With r2SCAN meta-GGA, we obtain for CoSi2 on Si(110), with segregated Ge an interface energy of 1.08 J/m².